interstitial H near Si3N4 on polar Al0.25Ga0.75N faces, Al0.25Ga0.75N side of interface 2, 5.8 Å in, N face (000-1) against Si3N4, bonds to 1 N when q = +1, to 3 Al when q = -1 | HISS (remark: one site in one model; one charge is only metastable; the H stays a proton, with its electrons on the stack's own atoms; the same calculation in HSE06 missed its lab check) | ε(+1/0) − E_VBM, Al0.25Ga0.75N: 5.21 eV